Computed values

According to PW6B95-D3(BJ)//ωB97X-D3(BJ), the gas-phase reaction Ru(C2H5)Cp(CO) + SiH(OSiH3)3 → RuH(Si(OSiH3)3)(C2H5)Cp(CO) (second reactant: a molecular model of a hydride; surface modeled: silica) (remark: not checked against measurements; the bond is only partly broken in the product) has a ΔH_r(T = 298 K) of -105.2 kJ/mol.
According to RPBE ΔSCF on r²SCAN+rVV10 geometries, a C atom (bonded to 3 H and Si; one of 2 alike) of intact adsorbed SiMe2(NMe2)2 on 0.25 ML O(fcc)/Ir(111)-(2×2) (surface coverage 0.98 nm⁻²) (remark: not checked against measurements) has a C 1s core-level shift relative to C bonded to 3 H and Si in gas-phase SiMe2(NMe2)2 after adding the work function of the adsorbate-free surface of 0.21 eV.
According to BEEF-vdW on rev-vdW-DF2 geometries, an ordered monolayer of the thiol C2H6S (R-SH → RS* + ½ H2, R = ethyl) on pristine (0001) facet of Co (remark: this kind of calculation missed its lab check) has an optimal packing density among 3.81, 4.76 and 5.44 (lowest energy per molecule) of 3.81 molecules/nm².
At the r²SCAN on r²SCAN+rVV10 geometries level, a free-standing (001) film of 6 cation layers cut from monoclinic (P21/c) HfO2 (2×1 cell, bare, doped with 1 Si for Hf per 53 Å² cell, dopants in the second cation layer) (remark: not checked against measurements) shows a solution energy with α-cristobalite consumed and monoclinic HfO₂ released of 1.282 eV per Si and a doping-induced shift of the dopant-side vacuum level relative to the far-side vacuum level of -0.23 eV.
At the DFT-r2SCAN level, Pca2₁ HfO₂ with Lu on 12.5% and Ta on 12.5% of the cation sites (fully relaxed Hf₂₄Lu₄Ta₄O₆₄ supercell, one special quasi-random structure) (remark: not checked against measurements) shows an isotropic aggregate bulk modulus, (K_V + K_R)/2 of 207 GPa and a Hill shear modulus, G_H of 111 GPa.
At the optB88-vdW on rev-vdW-DF2 geometries level, an ordered monolayer of the phosphonic acid C12H27O3P (R-PO(OH)2 → RPO3H* + ½ H2, R = dodecyl) on bare Rh(111) (4.02 molecules per nm², 1 per cell) (remark: not checked against measurements; noisy by about 0.05 eV) shows a φ (uncoated substrate) of 5.47 eV.
According to ωB97M-V/SMD//B3LYP-D4 with no outer waters, [VF₆]3− in water (six-coordinate octahedral, total spin 1) has a q_IAO(V) of 1.57 e, an average IAO charge per F ligand of -0.76 e and a spin density condensed to the vanadium atom of 1.89.
According to r²SCAN+rVV10//rev-vdW-DF2, HI on a ScSi(010) surface terminated by both Sc and Si atoms (indexed with c < a < b) (remark: the same calculation in rev-vdW-DF2 missed its lab check) has a binding energy to the surface (negative if bound) of -0.70 eV.